Compound; Case; Theory; Remark; Energetically favored charge state with the Fermi level at the top of the valence band of amorphous La2O3 [e]; Stable charge state at the CBM of amorphous La2O3 [e]
an O vacancy near the interface of amorphous La2O3 on amorphous SiO2; 3.3 Å into the amorphous SiO2 from interface 1, at a site bonded to 2 Si; TASK; "one site in one model; shallow levels aren't counted"; 2; -2